Q: What does PET-OMat-S (machine-learned potential) give for Pt6PbSb (P4/mmm) (+1.5% uniaxial strain along [110])?
A: The strain-induced change in total energy is 0.638 meV atom⁻¹ and the σ (uniaxial, tension positive) is 0.636 GPa.

Q: What does PET-OMAD-S (machine-learned potential) give for WPtPd (Imm2) (-2.4% biaxial strain in the (001) plane)?
A: The strain-induced change in total energy is 30.26 meV atom⁻¹ and the half-trace of the in-plane stress tensor (compression negative) is -13.99 GPa.

Q: What does MACE-MPA-0 (machine-learned potential) give for Na6MnCl8 (Fm-3m) (-1.5% uniaxial strain along [110])?
A: The strain-induced change in total energy is 0.498 meV atom⁻¹ and the σ (uniaxial, tension positive) is -0.439 GPa.

Task: estimate the GFN1-xTB (tight binding) result for hcp Cu (#194) (ε_biax = -2.4% in the (11-20) plane).
Answer: strain-induced change in total energy 4.061 meV atom⁻¹ and half-trace of the in-plane stress tensor (compression negative) -2.104 GPa

Task: estimate the PBE+D3(BJ) result for Bi4Sb2Te9 (C2/m) (-4.5% uniaxial strain along [010], other dimensions held) (remark: doubtful).
Answer: strain-induced change in total energy 17.57 meV atom⁻¹

Q: What does EAM (force field) give for NiCu7 (#225) (ε_biax = +1% in the (001) plane)?
A: The strain-induced change in total energy is 0.868 meV atom⁻¹ and the half-trace of the in-plane stress tensor (compression negative) is 1.140 GPa.

Q: What does GFN1-xTB (tight binding) give for Sn2Si3 (#8) (ε_biax = +1% in the (001) plane)?
A: The strain-induced change in total energy is 1.655 meV atom⁻¹ and the half-trace of the in-plane stress tensor (compression negative) is 1.044 GPa.

Task: estimate the DFT-PBE result for PbSiC2 (#156) (ε_biax = -1% in the (0001) plane).
Answer: strain-induced change in total energy 3.101 meV atom⁻¹ and half-trace of the in-plane stress tensor (compression negative) -3.417 GPa

Q: What does DFT-PBE give for K2ClBr (R-3m) (-1.6% biaxial strain in the (0001) plane)?
A: The strain-induced change in total energy is 1.419 meV atom⁻¹ and the half-trace of the in-plane stress tensor (compression negative) is -0.388 GPa.

Task: estimate the rigid-ion Morse (force field) result for Zn2SnGeO6 (#146) (ε_biax = -3% in the (10-10) plane).
Answer: strain-induced change in total energy 23.97 meV atom⁻¹ and half-trace of the in-plane stress tensor (compression negative) -12.89 GPa

Task: estimate the PET-MAD-S 1.6 (machine-learned potential) result for Ge2Si (I-4m2) (+1% biaxial strain in the (110) plane).
Answer: strain-induced change in total energy 1.665 meV atom⁻¹ and half-trace of the in-plane stress tensor (compression negative) 1.185 GPa

Task: estimate the DFT-PBE result for NaLi3Ta2Nb2O12 (#8) (ε_biax = +3% in the (001) plane).
Answer: strain-induced change in total energy 9.213 meV atom⁻¹ and half-trace of the in-plane stress tensor (compression negative) 3.347 GPa

Task: estimate the DFT (r2SCAN) result for rock salt YN (ε_biax = +0.8% in the (001) plane).
Answer: strain-induced change in total energy 1.990 meV atom⁻¹ and half-trace of the in-plane stress tensor (compression negative) 2.884 GPa

Task: estimate the DFT-PBE result for Mg4AuBi2Sb3 (#6) (ε_[100] = -1.2%, uniaxial).
Answer: strain-induced change in total energy 0.277 meV atom⁻¹ and σ (uniaxial, tension positive) -0.252 GPa

Q: What does DFT-PBEsol give for stishovite (SiO2) (#136) (ε_[110] = -2.4%, uniaxial)?
A: The strain-induced change in total energy is 9.020 meV atom⁻¹ and the σ (uniaxial, tension positive) is -15.21 GPa.

Task: estimate the SevenNet-l3i5 (machine-learned potential) result for Ge2Sb2Te5 (#8) (+2% biaxial strain in (001), no Poisson relaxation).
Answer: strain-induced change in total energy 5.977 meV atom⁻¹ and half-trace of the in-plane stress tensor (compression negative) 1.400 GPa